Calculated properties

α-cristobalite SiO2(101) with 4.9 single silanols per nm², C atom (bonded to H, O and 2 C) of intact adsorbed InMe2(OiPr), coverage 0.61 per nm² by HSE06 ΔSCF on r²SCAN+rVV10 geometries (remark: its lab check passed, but had no case like this; at best metastable, as a reacted form is lower) => core-level C 1s binding energy (from the vacuum level of the adsorbate-free surface, calibrated to one measured line) 291.85 eV